DFT (r2SCAN) gives Pd_i in zinc-blende aluminum monophosphide (remark: this charge state isn't settled) a net atomic charge of Pd from Bader analysis, defect charge state +2 of -0.26 e and a net atomic charge of Pd from Bader analysis, defect charge state +1 of -0.40 e.

DFT (r2SCAN) gives Pd_i in ordered ZnSe0.25S0.75 (space group P-43m, No. 215) (alloy with an ordered atomic arrangement) a net atomic charge of Pd from Bader analysis, defect charge state +1 of 0.17 e and a net atomic charge of Pd from Bader analysis, defect charge state 0 of -0.13 e.